Simulation summary

[r²SCAN on HSE06 geometries] baddeleyite-type HfO2, (Si_Hf + Sn_Hf) complex, charge -1, spin 1/2, about C1 symmetry, nucleus: O with 3 Hf at 2.16 to 2.21 Å, 1 Sn at 2.28 Å and 1 O at 2.48 Å, 2.28 Å from the atom with the most spin (remark: this charge is never the stable one; in a test radical the isotropic part was over 25% off the all-electron value): ¹⁷O A_iso = -121 MHz, anisotropic ¹⁷O hyperfine coupling constant b (A∥ = a + 2b) = -17.1 MHz
[PBEsol on HSE06 geometries] HfZrO4 (Pc), Al on Hf's site next to F on O's site, polar orthorhombic phase, Hf and Zr in alternate (001) planes, charge +1, spin 1/2, on the O site with 2 Hf and 1 Zr at a mean 2.11 Å, about C1 symmetry, nucleus: O with 1 Al at 1.96 Å, 1 Zr at 2.43 Å and 1 Hf at 2.46 Å, with the most spin (remark: a lower, rearranged state exists): ¹⁷O A_iso = -29.4 MHz, anisotropic ¹⁷O hyperfine coupling constant b (A∥ = a + 2b) = -99.4 MHz, eQV_zz/h at the ¹⁷O nucleus = -9.79 MHz, net unpaired spin inside the atomic Voronoi polyhedron = 0.677 electrons
[DD-PBE0 on HSE06 geometries] monoclinic ZrO2 (#14), Sc_Zr, charge 0, spin 1/2, about C1 symmetry, nucleus: O with 2 Zr at 2.02 to 2.13 Å and 1 Sc at 2.06 Å, 2.79 Å from the atom with the most spin (remark: a lower, rearranged state exists): ¹⁷O A_iso = -4.82 MHz, anisotropic ¹⁷O hyperfine coupling constant b (A∥ = a + 2b) = -5.37 MHz, eQV_zz/h at the ¹⁷O nucleus = 0.63 MHz, net unpaired spin inside the atomic Voronoi polyhedron = 0.030 electrons
[HSE06] theta-Al2O3, (H_i + H_i) complex, charge +1, spin 1/2, about C1 symmetry, nucleus: O with 1 H at 1.55 Å and 3 Al at 1.78 to 1.93 Å, 1.55 Å from the atom with the most spin (remark: this charge is never the stable one): ¹⁷O A_iso = -129 MHz, anisotropic ¹⁷O hyperfine coupling constant b (A∥ = a + 2b) = -29.8 MHz, eQV_zz/h at the ¹⁷O nucleus = -0.80 MHz, EFG asymmetry parameter η = 0.28, net unpaired spin inside the atomic Voronoi polyhedron = 0.179 electrons, PAW-sphere s spin population of the atom = 0.015 electrons
[r²SCAN on HSE06 geometries] beta-Ga2O3 (C2/m), Be on Ga's site next to Zr on Ga's site, charge +1, spin 1/2, on the Ga site with 4 O at a mean 1.84 Å and the Ga site with 6 O at a mean 2.00 Å, about C1 symmetry, nucleus: O with 1 Be at 1.61 Å and 2 Ga at 1.83 to 1.95 Å, 2.67 Å from the atom with the most spin (remark: in a test radical the isotropic part was over 25% off the all-electron value): ¹⁷O A_iso = -4.65 MHz, anisotropic ¹⁷O hyperfine coupling constant b (A∥ = a + 2b) = -6.45 MHz